First-principles data

compound; system; functional; remark; result
SiH4 adsorbed on OH-terminated amorphous HfO2 (6.7 OH nm⁻²); molecular adsorbate, areal density 0.84 nm⁻²; r2SCAN+rVV10; one small patch, and a learned potential made the glass; "deformation energy of the surface 0.01 eV; energy cost of distorting the adsorbate from its free geometry to its adsorbed geometry 0.01 eV; adsorbate-surface interaction energy relative to the deformed fragments -0.42 eV; dispersion component of the adsorption energy from the nonlocal correlation functional -0.23 eV; ΔE_ZPE on adsorption 0.05 eV; highest harmonic wavenumber of the adsorbate 2265 1/cm"
acetylacetone (enol) adsorbed on bare α-quartz SiO2(0001), closed by siloxane bridges; molecular adsorbate, areal density 0.70 nm⁻²; r2SCAN+rVV10; -; "deformation energy of the surface 0.01 eV; energy cost of distorting the adsorbate from its free geometry to its adsorbed geometry 0.00 eV; adsorbate-surface interaction energy relative to the deformed fragments -0.50 eV; dispersion component of the adsorption energy from the nonlocal correlation functional -0.33 eV"